First-principles data

When rutile RuO$_{2}$ is calculated with PBEsol, the a-axis length is 4.466 Å, the unit-cell edge length c is 3.094 Å, the crystal density is 7.161 g/cm3, the mean nearest-neighbour distance is 1.933 Å and the separation of the closest pair of atoms is 1.933 Å. When RuO2 (P42/mnm) is measured, a = 4.52, c = 3.12 Å (C4 (rutile) type) and the density is 6970 kg/m³ (tetragonal, 298 K).
We ran PBE+D3(BJ) on 2H-VS2 in P63/mmc and found that its a-axis length is 3.143 Å, its unit-cell edge length c is 11.57 Å, its crystal density is 3.859 g/cm3, its mean nearest-neighbour distance is 2.345 Å and its mean layer spacing is 5.786 Å.